DFT results

A film with its surfaces parallel to the (100) planes of GaCu$_2$Ca$_2$ (thickness: approx. 8 Å) was studied in hybrid DFT (HSE06), where its density of electronic states g(E) within roughly 0.2 eV on either side of the Fermi level equals 0.300 states/eV per atom.

Hg substituting for In in Au2CuIn in I-4m2 (1 in 9) was studied in DFT (r2SCAN), where its lattice constant a equals 4.016 angstrom, its c-axis lattice parameter equals 8.406 angstrom, its mean dopant-site bond length (CN = 12) equals 2.893 angstrom and its volumetric strain based on volume per atom equals 0.157 %.

Within DFT-PBEsol, the (11-20) face of HgCaBr$_2$ in R-3m (6.2 Å thick film) is found to have an EA of 2.34 eV.

Within HSEsol, a neutral C interstitial in Hf10In3Sb3 in P-62m (32-atom cell) is found to have a density of electronic states g(E) within roughly 0.4 eV on either side of the Fermi level of 0.444 states/eV per atom.

Within OFR2, Bi$_2$S$_2$Te in R-3m is found to have an electron band mass of 0.19 m_e.

The (10-11) face of Cu$_2$Sb$_3$ in R-3c (11.2 Å thick film) was studied in DFT-PBEsol, where its surface energy equals 0.66 J/m2.

Within hybrid DFT (HSE06), a (110) film of NbCu2 (about 10 Å thick ({100} on the underlying cubic axes), with Ag for the outermost Cu) is found to have a vacuum work function of 4.54 eV.

Within optPBE-vdW, a 2D sheet of InSbGeTe$_4$ in R3m (2L) is found to have a theoretical E$_g$ (direct) of 0.425 eV.

Within PBEsol+DMFT, a neutral Cu vacancy in TaRhCuGa in F-43m (32-atom cell) is found to have a largest lasting magnetic moment of any d shell in the paramagnetic regime of 0.043 μB and a maximum short-time (τ = 0) d-shell moment of 1.232 μB.

Within hybrid DFT (HSE06), the (010) surface of Sc4NS in C2/m (5.0 Å film) is found to have a vacuum work function of 3.02 eV.

Within hybrid DFT (HSE06), the (110) face of Al$_4$Cu$_3$Mn in P4/mmm (10.3 Å thick film) is found to have a vacuum work function of 4.45 eV.

Si substituting for Sb in CaSrSb in I4/mmm (site fraction 1/10) was studied in WC, where its theoretical gap between the highest occupied and lowest unoccupied levels equals 0.000 eV.

Within MVS, the (100) face of Ni$_2$PtRu in I-4m2 (7.3 Å thick film) is found to have a vacuum work function of 5.09 eV.

Within PBE0, a neutral Se-on-S antisite defect in ordered Cd$_{0.5}$Hg$_{0.5}$S$_{0.25}$Se$_{0.75}$ in R3m (periodic cell with 32 atoms) is found to have a theoretical widest band gap in the vicinity of the Fermi level of 1.125 eV and a theoretical gap between the highest occupied and lowest unoccupied levels of 1.125 eV.

Within MS-PBEl, the (10-10) surface of Mg6PtAg2 in P-3m1 (16.2 Å film) (remark: doubtful: the cells may differ in a second way, such as a distortion that only some of them made, so their differences needn't come from the stated change) is found to have a vacuum work function of 3.58 eV.

Co3Ni2ZnSi9 in C2/m (close pair) was studied in DFT (r2SCAN), where its minimum Zn–Zn separation equals 2.665 angstrom.

Within optB88-vdW, a neutral In-on-Zn antisite defect in InZnCa in Pnma (24-atom cell, chemical potentials of the pure elements) (remark: doubtful: it includes the strain energy of another functional's geometry) is found to have a ΔE$_f$ of 0.10 eV.

The (110) face of Heusler AlV$_3$ (4.2 Å thick film) was studied in DFT (r2SCAN), where its surface energy equals 2.30 J/m2.

Within DFT (r2SCAN), Hf2ZrNi in Pnma is found to have an E$_f$ of -0.24 eV atom⁻¹.

The (100) face of PdLa$_3$ in Pnma (7.2 Å thick film) was studied in rev-vdW-DF2, where its vacuum work function equals 3.01 eV.

In$_6$NP$_3$As$_2$ in Cm was studied in PET-MAD-S 1.6 (machine-learned potential), where its bulk elastic modulus equals 68 GPa.

A neutral missing N atom (next to 5 Hf and 1 Ti) in TiHf$_6$N$_7$ in R-3 (periodic cell with 28 atoms) was studied in DFT-PBEsol, where its density of electronic states g(E) within roughly 0.4 eV on either side of the Fermi level equals 0.355 states/eV per atom.

Within SevenNet-0 (machine-learned potential), neutral interstitial F in HgScCsF$_6$ in P312 (27-atom cell, chemical potentials of the pure elements) is found to have a ΔE$_f$ of -0.89 eV.

Within DFT (r2SCAN), the (11-20) face of WN$_2$ in P6$_4$22 (9.7 Å thick film) is found to have a surface energy of 2.68 J/m2.